When axinite-(Fe) (Ca2FeAl2HSi4BO16) is calculated with r2SCAN+U, the mean Bader charge on calcium atoms is 1.65 e, the mean Bader charge on iron atoms is 1.50 e, the mean Bader charge on aluminum atoms is 2.60 e, the mean Bader charge on hydrogen atoms is 0.62 e, the mean Bader charge on silicon atoms is 3.33 e and the mean Bader charge on boron atoms is 2.44 e.
We ran DFT (r2SCAN) on Sr(IO3)2 (space group P-1, #2) and found that its mean Bader charge on strontium atoms is 1.71 e, its mean Bader charge on iodine atoms is 2.67 e and its mean Bader charge on oxygen atoms is -1.18 e.
When Y2PtSn2 (space group C2/m, #12) is calculated with DFT (r2SCAN), the mean Bader charge on yttrium atoms is 1.65 e, the mean Bader charge on platinum atoms is -1.81 e and the mean Bader charge on tin atoms is -0.74 e.
When AlAmTaO5 (space group C2/c, #15) is calculated with DFT (r2SCAN), the mean Bader charge on aluminum atoms is 2.56 e, the mean Bader charge on americium atoms is 1.72 e, the mean Bader charge on tantalum atoms is 3.00 e and the mean Bader charge on oxygen atoms is -1.46 e.
When Tl2MoI4Cl2 (space group P-1) is calculated with r2SCAN+U+rVV10, the mean Bader charge on thallium atoms is 0.67 e, the mean Bader charge on molybdenum atoms is 1.43 e, the mean Bader charge on iodine atoms is -0.36 e and the mean Bader charge on chlorine atoms is -0.67 e.
When La2YSb3 (space group C2/m, #12) is calculated with r2SCAN+rVV10, the mean Bader charge on lanthanum atoms is 1.59 e, the mean Bader charge on yttrium atoms is 1.75 e and the mean Bader charge on antimony atoms is -1.64 e.
We ran DFT (r2SCAN) on Ba2Ir4Si5 (space group Cmcm, #63) and found that its mean Bader charge on barium atoms is 1.26 e, its mean Bader charge on iridium atoms is -1.62 e and its mean Bader charge on silicon atoms is 0.80 e.
We ran DFT (r2SCAN) on VIr (space group Cmmm, #65) and found that its mean Bader charge on vanadium atoms is 1.19 e and its mean Bader charge on iridium atoms is -1.19 e.
When ZrNi5Al2 (space group I4/mmm) is calculated with DFT (r2SCAN), the mean Bader charge on zirconium atoms is 1.61 e, the mean Bader charge on nickel atoms is -1.08 e and the mean Bader charge on aluminum atoms is 1.89 e.
We ran DFT (r2SCAN) on La2Rh2Sn3 (space group C2/m) and found that its mean Bader charge on lanthanum atoms is 1.39 e, its mean Bader charge on rhodium atoms is -1.11 e and its mean Bader charge on tin atoms is -0.19 e.
We ran DFT (r2SCAN) on SrPtAl (space group Pbcm) and found that its mean Bader charge on strontium atoms is 1.31 e, its mean Bader charge on platinum atoms is -2.82 e and its mean Bader charge on aluminum atoms is 1.50 e.
When CaRhSi4 (space group C2/m, #12) is calculated with DFT (r2SCAN), the mean Bader charge on calcium atoms is 1.40 e, the mean Bader charge on rhodium atoms is -1.35 e and the mean Bader charge on silicon atoms is -0.01 e.